DFT results

Task: estimate the PET-OMat-S (machine-learned potential) result for SrPb2Te3 in P-3m1 (remark: without LO-TO splitting).
Answer: highest phonon wavenumber at q = 0 (without LO–TO splitting) 132 cm-1

Task: estimate the HSE06 result for NiTlTe in C2/m (remark: without LO-TO splitting).
Answer: highest phonon wavenumber at q = 0 (without LO–TO splitting) 246 cm-1

Q: What does PET-MAD-S 1.6 (machine-learned potential) give for Mg2PbHg2Te5 in R3m (remark: without LO-TO splitting)?
A: The highest phonon wavenumber at q = 0 (without LO–TO splitting) is 263 cm-1.

Task: estimate the MACE-MPA-0 (machine-learned potential) result for Cu4ZrSnO6 in Cm (remark: without LO-TO splitting).
Answer: highest phonon wavenumber at q = 0 (without LO–TO splitting) 621 cm-1

Q: What does CHGNet 0.3.0+D3(BJ) (machine-learned potential) give for Cd2SeTe in P-4m2 (+3% strain along [100], no Poisson relaxation) (remark: without LO-TO splitting)?
A: The highest phonon wavenumber at q = 0 (without LO–TO splitting) is 132 cm-1.

Q: What does PBEsol give for a nanosheet of americium oxybromide (AmOBr) (strained +1.5% along both in-plane axes) (remark: without LO-TO splitting)?
A: The highest phonon wavenumber at q = 0 (without LO–TO splitting) is 453 cm-1.

Task: estimate the PET-OMat-S (machine-learned potential) result for W2In2C in P63/mmc (remark: without LO-TO splitting).
Answer: highest phonon wavenumber at q = 0 (without LO–TO splitting) 582 cm-1

Task: estimate the HSEsol result for Ti2V3Mo in R-3m (remark: without LO-TO splitting).
Answer: highest phonon wavenumber at q = 0 (without LO–TO splitting) 368 cm-1